Crystal & Case & Method & Remark & Mean energy of the third-lowest majority-spin Ce f level in the conduction band (above the valence band edge) [eV] & Bottom of the third-lowest majority-spin Ce f level in the conduction band (above the valence band edge) [eV] & Top of the third-lowest majority-spin Ce f level in the conduction band (above the valence band edge) [eV] & Filling of the third-lowest majority-spin Ce f level in the conduction band [%] & Share on Ce of the third-lowest majority-spin Ce f level in the conduction band [%] \\
\hline
Ce_Zn-doped Zn$_2$SnO$_4$ (P$_{4122}$) at 12.5% site fraction, 3.1×10²¹ Ce/cm³ & ordered array of neutral impurities, 4 nearest-neighbor O, pure host's r2SCAN lattice, spin-orbit coupling neglected & TASK on r2SCAN geometries & not checked against measurements & 5.26 & 4.86 & 5.76 & 0.0 & 90 \\